Simulation summary

1. ZnPd2NiSc4 (No. 166): GGA-PBEsol lowest zone-center optical phonon frequency (negative if imaginary) 63.44 cm^-1
2. Bi2Cd2Sr (No. 164): MACE-MPA-0 (machine-learned potential) lowest zone-center optical phonon frequency (negative if imaginary) 32.57 cm^-1
3. Cd2Pd5Mg (No. 139): PET-MAD-S 1.6 (machine-learned potential) lowest zone-center optical phonon frequency (negative if imaginary) 100.6 cm^-1
4. Ta4ZnSnC2 (P-6m2): PET-OMAD-S (machine-learned potential) lowest zone-center optical phonon frequency (negative if imaginary) 46.79 cm^-1
5. AuSr2O2I (No. 166): r²SCAN lowest zone-center optical phonon frequency (negative if imaginary) 51.53 cm^-1
6. GaB2P2Sb (No. 156): GGA-PBEsol lowest zone-center optical phonon frequency (negative if imaginary) 83.88 cm^-1
7. MgCd2SSe2 (No. 164): GGA-PBEsol lowest zone-center optical phonon frequency (negative if imaginary) 61.88 cm^-1, absorption edge at α = 10 μm⁻¹ 2.516 eV, power reflection coefficient at 589 nm 31.64 %, RI at 589 nm 3.561, extinction coefficient k at 589 nm 0.180, RI at 193 nm 1.635
8. TaBiS4 (No. 10): LDA lowest zone-center optical phonon frequency (negative if imaginary) -58.02 cm^-1
9. FeCuPb2O3S (No. 129): MACE-MPA-0 (machine-learned potential) lowest zone-center optical phonon frequency (negative if imaginary) -105.4 cm^-1
10. C4H10F4GeS2 (No. 14), 6 GPa: r²SCAN+D3(BJ) lowest zone-center optical phonon frequency (negative if imaginary) 22.75 cm^-1
11. Au2RuO2F4 (No. 12): SevenNet-0 (machine-learned potential) lowest zone-center optical phonon frequency (negative if imaginary) -97.16 cm^-1
12. Pb2SrTe3 (No. 71): GGA-PBEsol lowest zone-center optical phonon frequency (negative if imaginary) 36.02 cm^-1, average high-frequency dielectric constant 15.77, isotropically averaged refractive index n(λ → ∞) 3.972
13. NiCeSi (No. 194): PET-OMat-S (machine-learned potential) lowest zone-center optical phonon frequency (negative if imaginary) 62.08 cm^-1
14. Ca4SrO5 (No. 12): rigid-ion Morse (force field) lowest zone-center optical phonon frequency (negative if imaginary) 121.7 cm^-1
15. Ir3Te2 (No. 155): PET-OMat-S (machine-learned potential) lowest zone-center optical phonon frequency (negative if imaginary) 84.47 cm^-1
16. BaZrN2 (R-3m): PET-OMAD-S (machine-learned potential) lowest zone-center optical phonon frequency (negative if imaginary) 78.96 cm^-1
17. Ba4PtAu (C2/m): GGA-PBEsol lowest zone-center optical phonon frequency (negative if imaginary) 32.52 cm^-1
18. Au2NiMg3 (No. 123): PET-OMat-S (machine-learned potential) lowest zone-center optical phonon frequency (negative if imaginary) 56.29 cm^-1
19. Ni4TiMg (No. 216): SevenNet-l3i5 (machine-learned potential) lowest zone-center optical phonon frequency (negative if imaginary) 92.91 cm^-1
20. BiCdBaBr (No. 129): r²SCAN lowest zone-center optical phonon frequency (negative if imaginary) 24.91 cm^-1
21. MgIr2Ga2 (P4/mbm): MACE-MPA-0 (machine-learned potential) lowest zone-center optical phonon frequency (negative if imaginary) 24.93 cm^-1
22. C6H8N3S5Re (No. 2): rVV10 lowest zone-center optical phonon frequency (negative if imaginary) 31.14 cm^-1
23. Ba2PH (No. 129): GGA-PBEsol lowest zone-center optical phonon frequency (negative if imaginary) 23.14 cm^-1
24. CuSc2Ge3 (No. 187): GGA-PBEsol lowest zone-center optical phonon frequency (negative if imaginary) 40.97 cm^-1
25. AgNbSi2 (No. 129): HSE03+SOC lowest zone-center optical phonon frequency (negative if imaginary) 11.89 cm^-1
26. Ta7W3 (No. 12): PET-MAD-S 1.6 (machine-learned potential) lowest zone-center optical phonon frequency (negative if imaginary) 88.00 cm^-1
27. PAt3 (No. 148): PET-MAD-S 1.6+D3(BJ) (machine-learned potential) (remark: doubtful: it relaxed to a cell whose proportions differ from the given one's by over 8%) lowest zone-center optical phonon frequency (negative if imaginary) 25.07 cm^-1
28. RuScNa2O6 (No. 225): MACE-MPA-0 (machine-learned potential) lowest zone-center optical phonon frequency (negative if imaginary) -103.1 cm^-1
29. Ga4AlBP6 (P3m1): GFN1-xTB (tight binding) lowest zone-center optical phonon frequency (negative if imaginary) 46.92 cm^-1
30. NaKCsSb (No. 164): GGA-PBEsol lowest zone-center optical phonon frequency (negative if imaginary) 38.67 cm^-1
31. ZnFeHf2 (No. 123): GGA-PBEsol lowest zone-center optical phonon frequency (negative if imaginary) 82.83 cm^-1
32. Ir4MnGe6 (No. 121): SevenNet-l3i5 (machine-learned potential) (remark: not the ground state) lowest zone-center optical phonon frequency (negative if imaginary) -28.60 cm^-1